{"compound": "ZrV2SnSe8", "space_group": "C2", "system": "sheet, 1 layer", "method": "rMS-RPBEl", "remark": "doubtful: the cells may differ in a second way, such as a distortion that only some of them made, so their differences needn't come from the stated change", "calculated band gap [eV]": 0.00}
{"compound": "CaNb2O6", "space_group": "C2/m", "system": "(010) surface, 7.6 Å film", "method": "DFT (LDA)", "calculated band gap [eV]": 3.54}